DFT results

We ran r2SCAN+SOC on B4TiV (Immm) and found that its DOS near EF (about ±0.2 eV) is 0.298 states/eV per atom.
We ran optPBE-vdW on SrMgPt2Al (I-4m2) (on the lattice of CaMgPt2Al) and found that its DOS near EF (about ±0.2 eV) is 0.395 states/eV per atom.
When KLiO (F-43m) is calculated with MACE-MPA-0+D3(BJ) (machine-learned potential), the lowest q = 0 optical phonon frequency ν_opt (minus sign if imaginary) is 203.7 cm⁻¹.
When GeIrPt (F-43m) is calculated with PET-OMat-S (machine-learned potential), the bulk modulus K is 199 GPa.
We ran HSE on BFe (Cmcm) ((001)-plane biaxial strain: +2.4%, cell clamped out of plane) (remark: doubtful: the cells may be in different spin or electronic states, so their differences needn't come from the stated change) and found that its magnetic moment per atom is 1.4 Bohr magnetons per atom. When unstrained BFe (BFe type, Pnma) is measured, the saturation moment per atom is 0.56 μB (bulk magnetic measurements).
When K2Na2S3SeZr (Cm) is calculated with HSE12 (remark: doubtful: the cells may differ in a second way, such as a distortion that only some of them made, so their differences needn't come from the stated change), the computed energy gap is 4.2 eV.
We ran PET-OMAD-S (machine-learned potential) on Ga4Al2BP7 (R3m) and found that its modulus of rigidity (Hill average) is 46.64 GPa, its Young's modulus E in the Hill approximation is 118.5 GPa, its second-order elastic constant C11 is 150.2 GPa, its second-order elastic constant C12 is 54.79 GPa, its second-order elastic constant C13 is 45.93 GPa and its second-order elastic constant C33 is 180.7 GPa.
When Fe2Ge4IrRuSr2 (C222) is calculated with r²SCAN, the DOS near EF (about ±0.4 eV) is 0.544 states/eV per atom, the spin polarization near EF is -10.38 %, the maximum phonon frequency at Γ (simulation cell) is 253.4 cm⁻¹, the largest atomic spin magnetic moment is 2.740 μ_B and the mixing energy relative to SrRuFeGe2 and SrIrFeGe2 in the I-4m2 structure is 2.998 meV/atom.